Simulation summary

With DFT-HSE06, we obtain for tetragonal CuZn2AlTe4 (space group I-42m, No. 121) a lattice constant a of 6.108 Å and a unit-cell parameter c of 12.15 Å.